Simulation summary

dissociation of SiBr2I2* into SiBrI2* and Br* on the Si-terminated HfSi(210) surface (lattice parameters b < c < a)
functional: harmonic transition-state theory on r2SCAN+rVV10//rev-vdW-DF2
remark: the same calculation in rev-vdW-DF2 missed its lab check on barriers; an adsorbate has partly split; it probably has a faster way to split
log10 k_fwd (s⁻¹) at 200 °C: 10.2
log10 k_fwd (s⁻¹) at 300 °C: 10.6
log10 k_fwd (s⁻¹) at 400 °C: 10.8

Mo3Si(110) surface reaction MoO2* → MoO* + O* (Si-terminated slab, 14.8 at./nm² of preadsorbed Si), 1.35 nm² cell
functional: r2SCAN+rVV10//rev-vdW-DF2
remark: the same calculation in rev-vdW-DF2 missed its lab check on clean surfaces' barriers; the surface itself rearranges; a ligand has nearly left the adsorbed molecule; the layer has a lower arrangement that the search missed; the saddle has no imaginary mode on a rigid slab; a lower path, on which other bonds change too, may exist; the barrier may be too low, as DFT didn't follow the whole path
activation energy (Ea) relative to the adsorbed reactant state: 0.47 eV

GaN, Mo at the Ga position, charge +2, spin 1/2, about Cs symmetry, nucleus: Ga with 4 N at 1.92 to 2.03 Å, 3.27 Å from the atom with the most spin
functional: HSE06
remark: the isotropic part lacks core polarization
isotropic hyperfine parameter a(⁶⁹Ga): 3.90 MHz
anisotropic part (A∥ − a_iso)/2 of the ⁶⁹Ga hyperfine interaction: -0.63 MHz

Mg4 adsorbed on single-layer 1T-HfS2, lowest form found, unreacted with the surface
functional: rev-vdW-DF2
remark: the same calculation in r2SCAN+rVV10 missed its lab check
island binding energy per atom with respect to well-separated adatoms (> 0 if bound): -0.18 eV
energy to remove one atom from the cluster as an isolated adatom: -0.30 eV
excess energy per atom relative to the bulk metal: 0.21 eV
binding energy per atom relative to free atoms (positive = bound): 1.16 eV
E_2 + E_2 − EN (adsorbed clusters, N the total number of atoms): -0.08 eV

La2Si2O7 with an amorphous structure, reaction La-O + CH3OH → La-OCH3 + H-O of one molecule with one La-O bond, at one 2.16 Å bond picked for a low transition state and for a low product, with the attacked La bonded to 6 O, and the leaving O to 3 La at angles of 127° and 138° to the bond, before the molecule comes
functional: r2SCAN+rVV10
remark: a learned potential made the glass
Bader charge on the attacked La atom: 2.17 e
QTAIM charge of the leaving O atom: -1.31 e

interstitial H near the SiO2/Si(111) interface, 3.4 Å into the amorphous SiO2 from interface 1, bonded to 1 O at charge +1, bonded to 1 Si at charge -1
functional: TASK
remark: one site in one model; shallow levels aren't counted; includes a wider rearrangement of the stack; its rebonding leaves an atom further out short of a bond
stable charge state at the Si VBM: 1 e
stable charge q with the Fermi energy at the bottom of the Si conduction band: -1 e

amorphous multicomponent oxide with In, Ga and Zn cations in a mole ratio of 5:1:6, In atom (bonded to 5 O; 3.03 Å from the defect) at interstitial H (charge +1; as a hydroxyl; nearest metals In at 2.6 Å, In at 2.6 Å, Zn at 2.7 Å, Zn at 2.7 Å and In at 3.0 Å)
functional: r²SCAN
remark: such values missed their lab check, which had only other elements; a learned potential made the glass
¹¹⁵In quadrupolar coupling constant C_Q: 312 MHz
asymmetry parameter η of the electric field gradient tensor: 0.27

Nb2O5 with an amorphous structure, reaction Nb-O + H2 → Nb-H + H-O of one molecule with one Nb-O bond, at one 1.86 Å bond picked as typical, with the attacked Nb bonded to 6 O, and the leaving O to 2 Nb at an angle of 145° to the bond, at the transition state
functional: r2SCAN+rVV10
remark: a learned potential made the glass; other bonds change too; reducing the cations instead may be far more favourable; the attacked bond doesn't fully break
Bader charge on the attacked Nb atom: 2.77 e
QTAIM charge of the leaving O atom: -1.15 e
net Bader charge on the reacting molecule's attacking H: -0.34 e
AIM charge on the hydrogen atom being transferred: 0.41 e

bixbyite In2O3 in Ia-3, Cd at the In position, on the In site with 6 O neighbours at a mean 2.19 Å, net spin 1 μB at charge 0 and 0 μB at charge -1
functional: HISS
remark: this method missed its lab check
transition level ε(0/-1) measured from the VBM: 1.04 eV
transition level ε(0/-1) measured down from the CBM: 2.50 eV

hydroxylated wurtzite ZnO(0001), with 5.6 bridging OH per nm², surface Zn atom (bonded to H and 3 O; 1.0 Å below the adsorbate-free surface's top heavy atom) beside reacted SiHMe3 (split into C3H9Si (on O) and H (on Zn)), coverage 0.92 per nm²
functional: r2SCAN on r2SCAN+rVV10 geometries
remark: the slab has an unscreened polarization field; other products may be lower
Zn Bader charge (ground state): 1.03 e
Bader charge on core-ionised Zn, counting the hole's positive charge: 1.63 e

unterminated 4H-SiC(11-20) surface, Hf atom (bonded to 4 Cl, and to C of the surface) of intact adsorbed HfCl4, coverage 0.93 per nm²
functional: PBEsol ΔSCF on r2SCAN+rVV10 geometries
remark: its lab check passed, but had no case like this; its calibration, in a metal, may not carry over; less sure, as electrons probably drifted into a level that the hole pulls down; less sure for a transition metal in a compound
BE(Hf 4f7/2) relative to E_vac of the surface prior to adsorption (single-line experimental calibration): 22.20 eV

amorphous indium gallium oxide with an atomic In:Ga ratio of 1:5, O atom (bonded to 3 Ga; 2.96 Å from the defect) at an O vacancy (charge 0; the missing O was bonded to 3 Ga; nearest metals Ga at 1.4 Å, Ga at 1.6 Å, Ga at 2.8 Å, Ga at 3.2 Å and Ga at 3.4 Å)
functional: HSE06 on r2SCAN geometries
remark: such values missed their lab check; a learned potential made the glass
¹⁷O quadrupole coupling C_Q (eQV_zz/h): 4.21 MHz

near-interface interstitial H atom in the pseudomorphic Al0.25Ga0.75As-on-GaAs(001) stack, 2.8 Å into the Al0.25Ga0.75As from interface 1, bonded to 1 As + 1 Ga at charge +1, bonded to 1 Al at charge -1
functional: HSE06
remark: one site in one model; shallow levels aren't counted; its depth differs with its charge
equilibrium trap charge state with the Fermi level at Ev of GaAs: 1 e
stable charge state at the CBM of GaAs: -1 e

Ge, substitutional C adjacent to substitutional Bi, at the measured lattice, charge 0, C3v symmetry, local vibrational mode: the highest of 2, 2-fold degenerate
functional: r²SCAN
remark: the cell may be too small
harmonic vibrational frequency: 554 cm⁻¹
harmonic mode frequency ω (64-site supercell, Brillouin zone sampled at one point): 530 cm⁻¹
harmonic vibrational wavenumber after ¹²C → ¹³C isotopic substitution of the defect's C: 534 cm⁻¹

cyclo[C(CH2CH3)CH2CH2CHCH] adsorbate on the Al-terminated (100) surface of NiAl
functional: rev-vdW-DF2
minimum bond length from adsorbed-species carbon to surface aluminum: 2.02 Å
minimum bond length from adsorbed-species hydrogen to surface aluminum: 1.97 Å
max. C-C bond length (adsorbate): 1.57 Å
intra-adsorbate C–H bond length: 1.14 Å

conversion of the ring species cyclo[CH(SiI)CHCHCHCH]* to cyclo[CH(Si)CHCHCHCH]* with release of I* onto Co/Si-terminated CoSi2(110)
functional: harmonic transition-state theory on rev-vdW-DF2
remark: this method missed its lab check on barriers
log10 k_fwd (s⁻¹) at 200 °C: 12.6
log10 k_fwd (s⁻¹) at 300 °C: 12.9
log10 k_fwd (s⁻¹) at 400 °C: 13.1
log10 of the reverse rate coefficient in s⁻¹ per surface site at 300 °C, for unit coverages of the reacting species: 8.5